Formula	Space group	Theory	K$_0$ [GPa]
Zr$_4$GeSi$_7$	C2	PET-OMat-S (machine-learned potential)	117